Simulation summary

Calculations on NiAu2Sn4 (R-3m) with r²SCAN yield a nearest neighbours (Ni–Au) of 2.59 Å, a nearest neighbours (Ni–Sn) of 2.72 Å and a nearest neighbours (Au–Sn) of 2.76 Å.
Calculations on Fr2Li3GaO4 (Ibam, #72) with r²SCAN yield a mean Bader basin volume (Fr) of 33.2 Å³, a mean Bader basin volume (Li) of 3.1 Å³, a mean Bader basin volume (Ga) of 8.9 Å³ and a mean Bader basin volume (O) of 17.8 Å³.